Calculated properties

DFT (PBEsol) run on elemental ruthenium (Ru) (P63/mmc), (1 1 -2 11) face, miscut from (0001), without reconstruction (remark: not checked against measurements) finished: electron work function = 4.71 eV
DFT (PBEsol) run on Cu(111) under 3% of biaxial compression finished: electron work function = 5.06 eV